| Crystal | Space group | System | Functional | Formation energy from the elements [eV atom⁻¹] |
|---|---|---|---|---|
| V2FeSe4 | Cm | - | HSE | -0.99 |
| TcAlSi | Fdd2 | - | r²SCAN | -0.63 |
| CaGeN2 | R-3m | - | GGA-PBE | -0.32 |
| HfCs2Te3 | C2/m | - | GGA-PBE | -1.00 |
| CrLi3H5 | Cm | - | r²SCAN | -0.28 |
| VTaN2 | P6_3/mmc | - | r²SCAN | -1.27 |
| Ti3CrN4 | Pm-3m | - | GGA-PBE | -1.39 |
| NiFeSi4 | R-3m | no spin | GGA-PBE | -0.37 |
| V2TaB6 | P6/mmm | - | GGA-PBE | -0.71 |
| SnLiBr3 | R3c | - | r2SCAN+rVV10 | -1.17 |
| Sn3Ir2RhZr3 | P-62m | - | r²SCAN | -0.82 |
| Al3NiY3Si2 | P-62m | - | r²SCAN | -0.76 |
| Fe2Cs13O5 | P321 | - | r²SCAN | -0.89 |
| Na2IrO4 | C2/c | - | r²SCAN | -1.28 |
| AlGdSi | P-6m2 | - | r²SCAN | -0.65 |
| Mn3MgCuO8 | C2/m | - | r²SCAN | -1.82 |